Simulation summary

[RPBE] ZrTi3Pd4Sn4 (P-43m) (remark: doubtful: it includes the strain energy of another functional's geometry): energy of mixing from TiPdSn and ZrPdSn in the F-43m structure = 7.879 meV/atom
[r2SCAN] W₃Mo₂C₂P₃ (No. 156), Ta_Mo (site 2 of 2), 25% Ta doping: lattice constant a = 3.094 Å, lattice constant c = 15.54 Å, mean distance from the doped site to its 6 nearest neighbours = 2.419 Å, change in volume per atom = 0.941 %